First-principles data

LAK on r2SCAN geometries predicts that an O atom (bonded to 3 Ga at 1.84 to 1.95 Å) in a-Ga-Zn-O (cation ratio Ga:Zn = 5:1) (defect-free, quenched sample 5) (remark: such values missed their lab check; a learned potential made the glass) has a C_Q(¹⁷O) of 5.70 MHz.
optB88-vdW on rev-vdW-DF2 geometries predicts that an ordered monolayer of the carboxylic acid C12H22O2 (R-COOH → RCOO* + H*, R = undec-10-enyl, H* on a surface anion) on bare anatase TiO2(101) (5.17 molecules per nm², 2 per cell) (remark: this kind of calculation missed its lab check; such changes were mostly too negative) has a work function shift ΔΦ on coating (vacuum-level step, excluding band bending) of -0.40 eV.
ωB97M-V/SMD//B3LYP-D4 gives the cleavage of the Y–O bond by aqueous HF₂⁻ in the Y(OH)F(H₂O)-OY(OH)₂(H₂O) cluster model of Y₂O₃ (3 further explicit waters, etchant at 1 mol/L, a path on which the metal first binds the new group) (remark: this method missed its lab check; includes the metal's uptake of water; the metal may hold too few waters; forms with a further bridge, which can be much lower, were left out) a Gibbs free energy change ΔG on going from the separated reactants to the second TS (Y–F bond formation) at 25 °C of -105.3 kJ mol⁻¹, a Gibbs free energy of the second intermediate (bond intact, new non-water ligand on the metal) relative to the separated reactants at 25 °C of -150.9 kJ mol⁻¹ and a Gibbs energy of the third transition state relative to the separated reactants (Y-O forms and Y-O breaks, 25 °C) of -102.3 kJ/mol.
ωB97M-V/C-PCM//B3LYP-D4 predicts that the aqueous reaction in which a water molecule cleaves the B-O bond of B(OH)₂-OSi(OH)₃ (model cluster for borosilicate glass) (no further explicit waters, etchant at 1 mol/L, direct path with no adduct) (remark: this method missed its lab check; the change with temperature is unreliable) has a log10 of the per-bond transition state theory rate in s⁻¹ at 80 °C in pure H2O of -10.5 and a log10 of the per-bond transition state theory rate in s⁻¹ at 160 °C in pure H2O of -7.1.
TASK gives a Ga dangling bond with three N back-bonds plus an added S atom near the interface between SiO₂ and the polar faces of GaN (0.7 Å into the GaN from interface 1, the Ga face, (0001), of GaN against SiO2) (remark: one site in one model; one charge is only metastable; a lower structure may be missing; the passivant also bonds to other atoms; includes a wider rearrangement of the stack; its depth differs with its charge; the same calculation in HSE06 missed its lab check) a (+3/+2) charge transition level above the VBM of GaN of -1.01 eV.
BEEF-vdW on rev-vdW-DF2 geometries predicts that an ordered monolayer of the carboxylic acid C12H24O2 (R-COOH → RCOO* + H*, R = undecyl, H* on a surface anion) on clean wurtzite ZnO(101̄0) slab (2.98 molecules per nm², 1 per cell) (remark: not checked against measurements) has an energy change per molecule on reaction of the gas with the uncoated surface (negative if energy is released) of -2.84 eV.
HISS predicts that extra O atom at an interstitial site near the amorphous Al₂O₃/amorphous SiO₂ interface (5.5 Å into the amorphous SiO2 from interface 1, bonded to 2 Si at charge +1, bonded to 2 Si at charge -2, Fermi level at the VBM of amorphous Al2O3, against O2 molecules) (remark: one site in one model; includes a wider rearrangement of the stack; the defect moves or rebonds away from this site; not converged with the cell's size; its depth differs with its charge; not checked against measurements) has a ΔEf, charge state -2 of 5.39 eV.
ωB97M-V/SMD//B3LYP-D4 predicts that the aqueous cleavage of the Si-O bond of SiF3-OSiH3 (a cluster model of SiO2) by F⁻ (2 further explicit waters, etchant at 1 mol/L, associative path) (remark: this method missed its lab check; no saddle was found, so a constrained structure stands in for it) has a relative electronic energy of TS1 (Si–F bond forming, separated reactants = 0) of -28.3 kJ mol⁻¹.
PBEsol ΔSCF on HSE06+D3(BJ) geometries predicts that a Hf atom (bonded to 4 O at 1.94 to 2.01 Å and 1 Se at 3.15 Å; 4.6 Å from the defect's centre; 1.4 Å into the amorphous HfO2 from the interface) at an O vacancy with added H (charge +3; 0.9 Å into the amorphous HfO2 from the interface) in a stack of amorphous HfO2 on monolayer WSe2 (remark: atoms' shifts narrowly missed their lab check; one small model of the interface; includes a wider rearrangement of the stack; an unsure alignment; atoms move off their sites; the passivant doesn't stay bonded at the defect; the frozen core made Hf's shifts 21% too large in test molecules) has a ΔEB(Hf 4f) referenced to the average line position inside the a-HfO₂ layer without the defect of 0.31 eV, a Hf 4f initial-state shift with respect to the average binding energy in the interior of the amorphous HfO₂ without the defect of 0.53 eV and a Hf 4f final-state shift, referenced to the mean peak position in the interior of the pristine amorphous HfO₂ of -0.22 eV.
HSE06 gives a Si atom (bonded to 1 H at 1.70 Å, 3 Si at 2.32 to 2.33 Å and 1 Ge at 2.56 Å; bonded to the added H; 7.7 Å into the Si0.75Ge0.25 from the interface) at interstitial H (charge -1; 8.7 Å into the Si0.75Ge0.25 from the interface) in a stack of SiO₂ on Si₀.₇₅Ge₀.₂₅(001) biaxially strained to the Si lattice constant (remark: one small model of the interface; the alloy is an ordered stand-in) a ground-state IAO charge of Si of 0.08 e.
DD-PBE0 on HSE06 geometries predicts that a Ti_Mg-Va_O pair in rock salt MgO (charge +1, spin 1/2, about C2v symmetry, nucleus: O with 6 Mg at 2.09 to 2.11 Å, 4.67 Å from the atom with the most spin, mean of 2 alike) has an isotropic hyperfine parameter a for ¹⁷O of 2.36 MHz, an axial component of the ¹⁷O hyperfine tensor, (A∥ − A_iso)/2 of 0.20 MHz, a CQ(¹⁷O) of -0.27 MHz and a spin-up minus spin-down electron count in the atom's Voronoi cell of -0.002 electrons.
r2SCAN with semicore states gives a Ga atom (bonded to 5 O at 1.87 to 2.04 Å) in amorphous InGaZnO_x (In/Ga/Zn molar ratio 1/4/1) (defect-free, quenched sample 5) (remark: such values missed their lab check; a learned potential made the glass) a NQCC C_Q for Ga-71 of 4.1 MHz.
PBEsol ΔSCF on r2SCAN+rVV10 geometries predicts that a C atom (bonded to 3 H and C) of intact adsorbed EtOH on clean Si(111)-(2×2) adatom–rest-atom surface (coverage 0.65 per nm²) (remark: not checked against measurements; the real surface's full reconstruction is left out) has a core-level shift of C 1s with respect to the C bonded to 3 H and C in gaseous ethanol of -0.17 eV.
HSE06 on r2SCAN geometries predicts that MgZnO2 (Pmc21) with Ce on 12.5% of the Zn sites (2.6×10²¹ cm⁻³) (ordered alloy, periodic array of neutral dopants, at the undoped r2SCAN lattice, no spin-orbit coupling) (remark: not checked against measurements; unreliable, as the coarse k-mesh may polarize the carriers falsely) has a VBM spin splitting (minority − majority) of 0.002 eV and a spin splitting at the bottom of the conduction band (E_minority − E_majority) of 0.026 eV.
LAK on r2SCAN geometries gives an O atom (bonded to 2 In and 2 Zn; 2.80 Å from the defect) at an O vacancy with one H 2.1 Å away (charge -1; as H on metal; the missing O was bonded to 2 In and 2 Zn; the metals nearest to the vacant site are Zn at 1.7 Å, In at 2.0 Å, Zn at 2.3 Å, In at 2.6 Å and Zn at 2.6 Å) in amorphous In-Zn oxide (In:Zn = 1:3) (remark: such values missed their lab check; a learned potential made the glass; it may ionize in a larger cell; metals trap two of the electrons, and in HSE06 such forms are almost never as stable as charge +1) a C_Q(¹⁷O) of 3.98 MHz.
HSE06 on r2SCAN geometries gives a Zn atom (bonded to 4 O; 2.84 Å from the defect) at an O vacancy (charge +2; the missing O was bonded to 1 Ga and 3 Zn; nearest metals Zn at 2.0 Å, Zn at 2.5 Å, Zn at 2.8 Å, Zn at 2.8 Å and Ga at 3.0 Å) in amorphous InGaZnO_x (In/Ga/Zn molar ratio 1/3/6) (remark: such values missed their lab check; a learned potential made the glass; includes a lasting rearrangement of the glass) a QCC C_Q for Zn-67 of -13.8 MHz.
rev-vdW-DF2 gives the reaction HCOOH* → HCOO* + H* on Ru(0001) precovered with 1.9 (MeCp) per nm² (1.59 nm² cell) (remark: not checked against measurements) a ΔE of reaction with adsorbates at infinite separation of -1.40 eV.
HSE06 (partly with r2SCAN force constants) + T-matrix and Boltzmann transport predicts that Mn_Ga in wurtzite GaN (charge +2, 2 unpaired electrons, no free-carrier scattering, 1e20 defects/cm³) (remark: the same calculation in r2SCAN missed its lab check on dopants that give free carriers; leaves out scattering by the defect's spin or reorientation; the change in the bonds probably reaches beyond the atoms calculated; from a small supercell, whose images affect the defect strongly) has a mean phonon-defect scattering rate at 1 THz (mass perturbation only) of 0.0019 ns⁻¹, a mean phonon-defect scattering rate at 1.5 THz (mass perturbation only) of 0.010 ns⁻¹, a mean phonon-defect scattering rate at 2 THz (mass perturbation only) of 0.033 ns⁻¹, a mean phonon-defect scattering rate at 3 THz (mass perturbation only) of 0.19 ns⁻¹, a mean phonon-defect scattering rate at 4 THz (mass perturbation only) of 0.87 ns⁻¹ and a mean phonon-defect scattering rate at 6 THz (mass perturbation only) of 6.8 ns⁻¹.
HSE06 predicts that a La_Al-Oᵢ pair in α-Al₂O₃ (in its lowest form at each charge) (remark: the supercell may bias an open shell's anisotropy; not checked against measurements) has a formation energy change ΔE_form at the VBM for defect charge +1 and a -1.5% hydrostatic change in cell volume of 659 meV, a formation energy change ΔE_form at the VBM for defect charge +1 and a +1.5% hydrostatic change in cell volume of -642 meV, a strain-induced shift in formation energy under -2% in-plane biaxial strain on (001), q = +1, EF = E_VBM of 1792 meV, a strain-induced shift in formation energy under +2% in-plane biaxial strain on (001), q = +1, EF = E_VBM of -1465 meV, a strain-induced shift in formation energy for the lowest-energy defect orientation, uniaxial stress along [100], -1% strain, q = +1, EF = E_VBM of 249 meV and a strain-induced shift in formation energy for the lowest-energy defect orientation, uniaxial stress along [100], +1% strain, q = +1, EF = E_VBM of -301 meV.
optB88-vdW//rev-vdW-DF2 gives the reaction Cu(P(CH3)3)(Cp)* → Cu(cyclo[CCHCHCHCH])(P(CH3)3)* + H* on Al-terminated θ-CuAl2(001) precovered with 6.0 C2H5 per nm² (1.83 nm² cell) (remark: the same calculation in rev-vdW-DF2 missed its lab check on clean surfaces' barriers; the barrier may be too high, as the path starts above the reactants' lowest state; the surface itself rearranges; the layer rearranges into a higher form than its reference, and a lower one may exist; the search may have missed a lower arrangement of the layer) a transition-state energy referenced to the vapor-phase reactant of 2.28 eV.
r2SCAN+rVV10//rev-vdW-DF2 predicts that N(CH3)3 adsorbed on Al/Ru-terminated RuAl(110) (remark: the same calculation in rev-vdW-DF2 missed its lab check; the slab's lower magnetic state isn't used) has a chemisorption or physisorption energy (negative if bound) of -1.25 eV and an energy of formation from CH₄(g), NH₃(g) and H₂(g) of 1.71 eV.
r2SCAN gives an extra W atom in amorphous Zr2Al2O7 (charge +1, mean over cells' lowest sites) (remark: a learned potential made the glass) an atoms-in-molecules (AIM) charge on W of 1.48 e and a total magnetic moment of 1 μB.
RPBE//rev-vdW-DF2 gives Al(hfac)(CH3) adsorbed on Al/Cu-terminated η2-CuAl(001) (axes b < c < a) (hfac: hexafluoroacetylacetonate) (remark: the same calculation in rev-vdW-DF2 missed its lab check) an E_form (ref. Al(s), CH₄(g), H₂O(g), HF(g), H₂(g)) of 9.32 eV.
r2SCAN gives an O atom (bonded to 3 In and 1 Ga; 3.90 Å from the defect) at interstitial H (charge -1; as a hydroxyl; nearest metals In at 2.6 Å, In at 2.6 Å, In at 2.8 Å, In at 2.9 Å and In at 3.3 Å) in amorphous In-Ga oxide (In:Ga = 2:1) (remark: not checked against measurements; a learned potential made the glass; metals trap two of the electrons, and in HSE06 such forms are almost never as stable as charge +1; without the cell's charged background, about 0.2 eV higher per unit of positive charge; with the core hole its sign may differ) an O 1s binding energy shift in the initial-state approximation, relative to the O mean in the pristine film of 0.07 eV and an initial-state contribution to the O 1s binding energy shift, referenced to the same atom with no defect present of 0.05 eV.